DFT results

Formula  Case  Method  qB(reacting As, TS) [e]  qB(reacting Ga, TS) [e]  qB(reacting Zn, TS) [e]  qB(reacting C, TS) [e]
clean GaAs(110)  reaction Zn(CH3)2(g) → ZnCH3* + CH3* (dissociative adsorption; ZnCH3 goes to the As atom and CH3 to the Ga atom) at two bonded surface atoms (bare Ga and bare As), 1.35 nm² cell  r²SCAN+rVV10  -0.77  0.79  0.83  -0.53